At the r²SCAN+U level, cobalt(II) arsenate hydroxide (Co2(AsO4)(OH)) (#58) shows a largest spin moment within a sphere of 2.62 μB, a mean spin splitting in the top 1 eV of filled states of 0.007 eV and a mean spin splitting in the bottom 1 eV of empty states of 0.007 eV. At the DFT (r2SCAN) level, AuPdNb (#107) shows a calculated band gap of 0.00 eV. At the r²SCAN + SOC level, Ni14MoNb (#123) shows an orbital moments (spins along c, Nb) of -0.003 μB, an orbital moments (spins along c, Mo) of -0.003 μB, an orbital moments (spins along a, Nb) of -0.001 μB and an orbital moments (spins along a, Mo) of -0.002 μB. According to DFT (r2SCAN), LaCa5 (#123) has a magnetic moment of 0.28 μB/atom. At the DFT (r2SCAN) level, AlGaCaS4 (#63) shows a bulk over shear modulus of 3.10, a longitudinal sound speed of 5.58 km/s, a transverse sound speed of 2.65 km/s, a mean sound speed of 2.98 km/s, a Debye temperature of 313 K and a minimum lattice thermal conductivity of 0.75 W/(m K). According to DFT (r2SCAN), Mo8WTa3 (#71) has a plasma frequency of 6.21 eV, a rms Fermi velocity of 7.34 ×10⁵ m/s, a resistivity times mean free path of 10.3 ×10⁻¹⁶ Ω m², a lowest plasma frequency of 6.00 eV, a highest plasma frequency of 6.44 eV and a resistivity times mean free path along best axis of 10.2 ×10⁻¹⁶ Ω m². According to r²SCAN+rVV10, ScCuCs2Cl6 (#225) has an electrons per atom (filled shells, Cs 5p) of 6.0, a band centre from the valence band top (filled shells, Cs 5p) of -7.90 eV, an electrons per atom (filled shells, Cu 3d) of 9.9, a band centre from the valence band top (filled shells, Cu 3d) of -0.46 eV, an electrons per atom (filled shells, Sc 3d) of 1.5 and an electrons per atom (filled shells, Cl 3p) of 5.6. According to r²SCAN + SOC, K2ZnSbS4H (#2) has a valence spin splitting of 0.00 meV, a valence spin splitting coefficient α of 0.00 eV Å, a conduction spin splitting of 0.00 meV and a conduction spin splitting coefficient α of 0.00 eV Å. At the DFT (r2SCAN) level, Fe2Rb4O5 (#15) shows a mean spins with what they induce (Fe) of 4.73 μB. At the DFT (r2SCAN) level, SrCa(CO3)2 (C2/c) shows a hole mass (along b) of 1.7 m_e, a hole mass (at 2° from [101]) of 1.8 m_e and a hole mass (at 16° from [10−1]) of 14 m_e. According to r²SCAN+rVV10, InNaGe2Cl8 (#2) has an electron mass (at 13° from [110]) of 1.1 m_e, an electron mass (at 5° from [1−10]) of 4.1 m_e and an electron mass (at 2° from the normal to the ab plane) of 12 m_e. According to DFT (r2SCAN), AlCo2Sc8 (#12) has a quadrupole coupling size (Al) of 2.99 MHz and a highest NQR line (Al) of 0.889 MHz. According to DFT (r2SCAN), dineodymium trisulfide (Nd2S3) (#62) has a mean Bader basin volume (Nd) of 18.7 Å³ and a mean Bader basin volume (S) of 27.4 Å³. According to r²SCAN+rVV10, YK2RbCl6 (#146) has an energy above hull of 45 meV/atom, a cohesive energy of 3.96 eV/atom and a density of 2.33 g/cm³. According to r²SCAN+rVV10, BaBSe3 (#12) has an interband ε2 (0.5 eV) of 0.02, an interband ε2 (0.75 eV) of 0.07, an interband ε2 (1 eV) of 0.43, an interband ε2 (1.25 eV) of 0.44, an interband ε2 (1.5 eV) of 0.53 and an interband ε2 (2 eV) of 0.28. At the DFT (r2SCAN) level, Nb3SnSe6 (#182) shows a mean Bader basin volume (Sn) of 25.3 Å³, a mean Bader basin volume (Nb) of 14.4 Å³ and a mean Bader basin volume (Se) of 28.3 Å³.